First-principles data

[r²SCAN on HSE06 geometries] 4H-SiC (P63mc), Ag on Si's site, 4H polytype, charge -1, spin 1, on the hexagonal site of Si, about C3v symmetry, nucleus: C with 4 Si at 1.88 to 1.89 Å, 2.91 Å from the atom with the most spin, mean of 3 alike: atomic spin population (Voronoi partitioning) = 0.020 electrons
[PBEsol on HSE06 geometries] monoclinic zirconia, Ti-O pair (Ti_Zr–O_i), charge -1, spin 1/2, about C1 symmetry, nucleus: Ti with 7 O at 1.84 to 2.61 Å, part of the defect, 3.64 Å from the atom with the most spin (remark: this charge is never the stable one): atomic spin population (Voronoi partitioning) = -0.001 electrons
[PBEsol on HSE06 geometries] baddeleyite-type hafnium oxide, Si-Si pair (Si_Hf–Si_Hf), charge +1, spin 1/2, about C1 symmetry, nucleus: Hf with 7 O at 2.01 to 2.27 Å, 2.27 Å from the atom with the most spin: atomic spin population (Voronoi partitioning) = -0.009 electrons
[PBEsol on HSE06 geometries] hafnon (hafnium silicate), N-P pair (N_O–P_Si), charge -1, spin 1/2, about C1 symmetry, nucleus: Hf with 8 O at 2.17 to 2.30 Å, with the most spin (remark: this charge is never the stable one; not a gapped ground state in this method): atomic spin population (Voronoi partitioning) = 0.409 electrons
[DD-PBE0 on HSE06 geometries] germanium-I, substitutional W dopant (W_Ge), at the measured lattice, charge 0, spin 1, about Td symmetry, nucleus: Ge with 3 Ge at 2.45 Å and 1 W at 2.48 Å, 2.48 Å from the atom with the most spin, mean of 4 alike: atomic spin population (Voronoi partitioning) = 0.020 electrons
[PBEsol on HSE06 geometries] zinc-blende InP (F-43m), P on In's site next to Si on In's site, charge +2, spin 1/2, about Cs symmetry, nucleus: In with 4 P at 2.54 to 2.63 Å, 6.7 Å from the atom with the most spin: atomic spin population (Voronoi partitioning) = 0.027 electrons
[DD-PBE0 on HSE06 geometries] A-lanthanum oxide, Al-Zr pair (Al_La–Zr_La), charge 0, spin 1/2, about Cs symmetry, nucleus: La with 7 O at 2.39 to 2.74 Å, 3.54 Å from the atom with the most spin, mean of 2 alike (remark: this charge is never the stable one): atomic spin population (Voronoi partitioning) = 0.044 electrons
[r²SCAN on HSE06 geometries] zirconium silicate (I41/amd), Y atom occupying a Zr lattice site (Y_Zr), charge 0, spin 1/2, about C1 symmetry, nucleus: Y with 8 O at 2.22 to 2.39 Å, part of the defect, 4.83 Å from the atom with the most spin (remark: the defect's images may have set the spin's place): atomic spin population (Voronoi partitioning) = 0.002 electrons
[HSE06] β-Ga2O3 (C2/m), Be on Ga's site next to Hf on Ga's site, charge +1, spin 1/2, on the Ga site with 4 O at a mean 1.84 Å and the Ga site with 6 O at a mean 2.00 Å, about C1 symmetry, nucleus: Hf with 6 O at 2.02 to 2.13 Å, part of the defect, 4.68 Å from the atom with the most spin: atomic spin population (Voronoi partitioning) = 0.000 electrons
[PBEsol on HSE06 geometries] quartz (silica) (P3221), Ga-Na pair (Ga_Si–Na_i), charge +1, spin 1/2, about C1 symmetry, nucleus: Si with 4 O at 1.60 to 1.62 Å, 3.68 Å from the atom with the most spin (remark: HSE06, which gave the structure, may spread the hole too far): atomic spin population (Voronoi partitioning) = 0.000 electrons
[HSE06] α-alumina, Ir atom occupying an Al lattice site (Ir_Al), charge -3, spin 1/2, about C1 symmetry, nucleus: Al with 3 O at 1.79 to 1.81 Å, 2.34 Å from the atom with the most spin (remark: this charge is never the stable one): atomic spin population (Voronoi partitioning) = -0.006 electrons, s-projected spin magnetization within the atom's PAW sphere = -0.001 electrons, p-projected spin magnetization within the atom's PAW sphere = -0.002 electrons, integrated d spin density inside the atomic PAW sphere = -0.001 electrons
[r²SCAN on HSE06 geometries] zinc blende SiGe (F-43m), Mn at an interstitial site (Mn_i), an ordered alloy, charge +1, spin 2, about C3v symmetry, nucleus: Ge with 4 Si at 2.40 Å, 4.8 Å from the atom with the most spin: atomic spin population (Voronoi partitioning) = -0.001 electrons